BaSc12S14 (P4/mmm) by r²SCAN => shear modulus 53 GPa, Young's modulus 132 GPa
BiCdO2Br (Amm2), (015) surface by r2SCAN+D4 => surface energy 0.52 J/m2
HgWO4 (Pca2_1) by r2SCAN+rVV10 => density 9.11 g/cm³, cohesive energy 5.16 eV/atom; vs measured: HgWO4 (monoclinic, C2/c): density 9.212 g/cm³
Ta3In2C2(0001) slab (P6_3/mmc), slab: large by r²SCAN => adsorption energy of H by r2SCAN -0.04 eV, adsorption energy of O by r2SCAN -0.11 eV, adsorption energy of H less that of O by r2SCAN 0.08 eV